First-principles data

At the DFT-r2SCAN level, Mg2AgGa (Fm-3m) shows a width of the hyperbolic range of photon energy of 0.00 eV, a chroma C* of 6, a lightness L* of 92, a redness a* of 1, a yellowness b* of 6 and a least plasma energy over polarisations of 7.68 eV.

According to DFT-r2SCAN, Li2ZnIn2 (No. 166) has a width of the hyperbolic range of photon energy of 0.00 eV, a chroma C* of 2, a lightness L* of 87, a redness a* of 0.00, a yellowness b* of -2 and a least plasma energy over polarisations of 6.15 eV.